r2SCAN meta-GGA predicts that a (110)-oriented surface of Hf-Rh-Cu compound Hf<sub>5</sub>Rh<sub>4</sub>Cu [P4/mmm, tetragonal] (film thickness 4.6 Å) has a mean distance to the nearest neighbour of 2.595 Å, a distance between the film's outermost nuclei of 2.317 Å and a shortest distance between two atoms of 2.560 Å. HSE06 hybrid DFT gives the indium tin telluride InSn<sub>2</sub>Te<sub>4</sub> [I-42d, tetragonal] a computed band gap of 0.00 eV. HISS gives a neutral C interstitial in ZrCo4Pd [F-43m] (24-atom cell) a density of states within about 0.4 eV of the Fermi level of 0.302 states/eV per atom, a spin polarisation near the Fermi level of 8.70 %, a net spin moment of the cell of 28.43 μB and a largest spin moment on one atom of 2.138 μB. DFT (PBEsol) predicts that a (110)-oriented surface of Sc-Pd-Cu-Sn compound ScPdCuSn [F-43m, cubic] (film thickness 4.5 Å) has a surface energy of 1.32 J/m2.